Simulation summary

According to hybrid DFT (HSE06), Sc2Mo3O12 (space group R-3c) has a theoretical E$_{gap}$ of 5.10 eV.
According to hybrid DFT (HSE06), lead tin fluoride (PbSnF$_{4}$) (space group P4/mmm) has a theoretical minimum vertical gap between the valence and conduction bands of 4.51 eV. When PbSnF4 (fluorite, Fm-3m) is measured, the band gap is 3.5 eV (quenched to room temperature).
According to RPBE, the (011) surface of Co4GaGeAs2 (space group Pm) has a RPBE adsorption energy of H of -0.33 eV.
At the r²SCAN+rVV10 level, Ga$_{6}$Te$_{5}$Se (space group Cmc2$_{1}$) shows a mean atomic volume of 29.4 Å^3/atom.
According to r²SCAN+rVV10, the (001) surface plane of tungsten difluoride dioxide (WO$_{2}$F$_{2}$) (space group Cmcm) has an IP of 9.08 eV.
At the DFT (r2SCAN) level, a LiHfRh$_{4}$Ga$_{2}$(100) slab (space group P4/mmm) shows a surface energy γ of 1.90 J m⁻².
At the r²SCAN+U level, Sc$_{7}$V$_{9}$O$_{24}$ (space group P1) shows an E$_{f}$ of -3.13 eV per atom.
At the DFT (r2SCAN) level, NaCu$_{3}$Ga$_{2}$Nb$_{2}$O$_{12}$ (space group Pn$\bar{3}$) shows a mean atomic volume of 10.2 Å^3/atom.
At the r²SCAN+rVV10 level, Mg4In15Bi (space group P4/mmm) shows a mean atomic volume of 24.6 Å^3/atom.
At the r²SCAN+rVV10 level, In3OTe (space group Pm-3m) shows a magnetization M of 0.00 Bohr magnetons per atom.
According to G0W0 with spin-orbit coupling, In$_{2}$GaN$_{3}$ (space group Pna2$_{1}$) has a theoretical E$_{gap}$ of 1.27 eV.
At the hybrid DFT (HSE06) level, RhGeF$_{6}$ (space group P$\bar{1}$) (remark: the magnetic order is undecided) shows a max. atomic moment of 0.71 Bohr magnetons, a saturation magnetisation μ_0M_s of 0.11 T and a lowest energy among non-FM spin configurations, referenced to FM of 0.0 meV per magnetic atom.
At the hybrid DFT (HSE06) level, NaBa2SrCaB3N6 (space group C2/m) shows a theoretical minimum vertical gap between the valence and conduction bands of 3.72 eV, a theoretical band gap including spin-orbit coupling of 3.40 eV, a calculated density of 3.98 g/cm³ and a decomposition energy (negative if stable) of 14 meV/atom.
At the r²SCAN+rVV10 level, a neutral selenium vacancy in CsBa$_{7}$Bi$_{3}$Se$_{3}$ (space group R3) (under selenium-rich conditions) shows a ΔE$_{f}$ of 4.88 eV.
According to DFT (r2SCAN), GdWO$_{4}$Cl (space group C2/m) (remark: the magnetic order is undecided) has a max. atomic moment of 6.88 Bohr magnetons, a saturation magnetisation μ_0M_s of 0.00 T and a lowest energy among non-FM spin configurations, referenced to FM of 0.0 meV per magnetic atom.
At the r²SCAN+rVV10 level, Cd31CmPTe23S8 (space group Cm) (remark: the magnetic order is undecided) shows a max. atomic moment of 6.67 Bohr magnetons, a saturation magnetisation μ_0M_s of 0.04 T and a lowest energy among non-FM spin configurations, referenced to FM of 0.0 meV per magnetic atom.
At the DFT (r2SCAN) level, Mg$_{8}$Ga$_{11}$Sn$_{8}$As$_{27}$ (space group I$\bar{4}$) shows a calculated density of 4.72 g/cm³, a decomposition energy (negative if stable) of 43 meV/atom and an atomisation energy per atom of 3.14 eV per atom.
According to DFT (r2SCAN), a Zr$_{6}$Pd$_{16}$In$_{7}$(111) slab (space group Fm$\bar{3}$m) has a surface energy γ of 1.27 J m⁻².
At the DFT (r2SCAN) level, NaLaO(SO$_{4}$) (space group P2$_{1}$/c) shows a calculated density of 4.30 g/cm³, a decomposition energy (negative if stable) of 40 meV/atom and an atomisation energy per atom of 5.26 eV per atom.
At the r²SCANh level, CsTh$_{2}$I$_{5}$ (space group P$\bar{1}$) shows a mean atomic volume of 45.3 Å^3/atom.
According to DFT (r2SCAN), a TiIr$_{4}$Zn$_{3}$(211) slab (space group Im$\bar{3}$m) has a surface energy γ of 2.45 J m⁻².
According to r²SCAN+rVV10, a Sb$_{7}$Te(0001) slab (space group P3m1) has a surface energy γ of 0.27 J m⁻².
At the DFT (r2SCAN) level, Cu$_{2}$TiTeS$_{2}$ (space group P$\bar{3}$m1) shows an E$_{f}$ of -0.66 eV per atom.
According to r²SCAN+U, Mn2Ti3SnO12 (space group C2/m) has a magnetization M of 0.00 Bohr magnetons per atom.
According to evGW0 from r²SCAN, AlSeF7 (space group P-1) has a smallest direct gap from eigenvalue self-consistent GW0 of 10.33 eV.
According to r²SCAN (on a learned potential's structures, which DFT didn't relax again where its forces were small, with any size correction from that potential's own relaxations), CeTh$_{3}$O$_{8}$ (space group C2/m) (ion: Cu, by: interstitial, directions: 1) has a migration energy E$_{m}$ of Cu_i along the easiest route of 3.01 eV.
According to DFT (r2SCAN), CaZnSiO$_{4}$ (space group Pnma) has a mean atomic volume of 12.3 Å^3/atom.
At the DFT (r2SCAN) level, a RbCuAu$_{4}$(110) slab (space group Cmmm) shows an E$_{vac}$ − E$_{F}$ of 2.84 eV.
At the LAK level, BaSrMgP$_{2}$ (space group Cmc2$_{1}$) shows an E$_{f}$ of -1.13 eV per atom.
According to DFT (r2SCAN), HfTi$_{2}$TaNbC$_{4}$N (space group Imm2) has a magnetization M of 0.00 Bohr magnetons per atom.
At the r²SCAN+rVV10 level, Pd$_{4}$Pt$_{2}$Au$_{3}$Bi (space group I4/mmm) shows a magnetization M of 0.00 Bohr magnetons per atom.
According to DFT (r2SCAN), NaSrScMoO$_{6}$ (space group Pc) has a shear modulus of 79 GPa and a Young's modulus of 200 GPa.